r2SCAN gives CaB2O4 (C2) a calculated minimum direct band gap of 6.65 eV.
HSE06 gives hexagonal actinium tribromide (P6$_3$/m, #176) a calculated minimum direct band gap of 5.20 eV.